formula & space group & case & method & remark & result \\
\hline
NbNiGe & P4/nmm, tetragonal & - & DFT-PBEsol & - & density of states within about 0.4 eV of the Fermi level 0.729 states/eV per atom; highest zone-centre vibration of the computed cell 310.1 cm⁻¹ \\
TaAu2Ga & Cmmm, orthorhombic & - & vdW-DF-C09 & - & density of states within about 0.4 eV of the Fermi level 0.486 states/eV per atom \\
Ag3PoF & Pm-3m, cubic & - & HLE17 & - & density of states within about 0.4 eV of the Fermi level 0.105 states/eV per atom \\
Co2NiSi3P6 & C2 & - & BEEF-vdW & - & density of states within about 0.4 eV of the Fermi level 0.519 states/eV per atom \\
TiAlRu2 & C2/m, monoclinic & - & GAM & - & density of states within about 0.4 eV of the Fermi level 0.689 states/eV per atom \\
CuS & P63mc, hexagonal & under biaxial strain of +1.2% in the (0001) plane & DFT-HSE06 & - & density of states within about 0.4 eV of the Fermi level 0.654 states/eV per atom; energy relative to the unstrained cell 1.718 meV/atom; mean in-plane stress, positive in tension 1.046 GPa \\
Pt10SiGe & P-1 & - & N12 & doubtful: it relaxed to a cell whose proportions differ from the given one's by over 8% & density of states within about 0.4 eV of the Fermi level 0.826 states/eV per atom; energy of mixing from Pt5Ge and Pt5Si in the C2/m structure -0.990 meV/atom \\
Ti3MoCuNi & I4/mmm, tetragonal & - & HSE12s & - & density of states within about 0.4 eV of the Fermi level 0.812 states/eV per atom \\
TiNbWAl & I-4m2 & - & DFT-PBEsol & - & density of states within about 0.4 eV of the Fermi level 0.639 states/eV per atom \\
Ir6Zn3Al2Ga & Immm, orthorhombic & shear strain of +3.6% between the [001] and [010] directions & DFT-HSE06 & - & density of states within about 0.4 eV of the Fermi level 0.194 states/eV per atom; energy relative to the unstrained cell 7.535 meV/atom; shear stress 4.938 GPa \\
Pd2CuAl & Fmmm, orthorhombic & - & TM & - & density of states within about 0.4 eV of the Fermi level 0.258 states/eV per atom \\
CaHg2 & C2/m & - & DFT-r2SCAN & doubtful & density of states within about 0.4 eV of the Fermi level 0.442 states/eV per atom \\
ZrNbTi2Ge2 & I4mm, tetragonal & - & HISS & - & density of states within about 0.4 eV of the Fermi level 0.556 states/eV per atom \\
GdIr2Si2 & I4/mmm & - & DFT (LDA) & - & density of states within about 0.4 eV of the Fermi level 0.331 states/eV per atom; largest spin moment on one atom 7.152 μB \\
VNi5 & P-1 & - & MS1 & - & density of states within about 0.4 eV of the Fermi level 1.070 states/eV per atom \\
Ga2Sb4N3As3 & Pmm2, orthorhombic & - & EV93 & - & density of states within about 0.4 eV of the Fermi level 0.257 states/eV per atom \\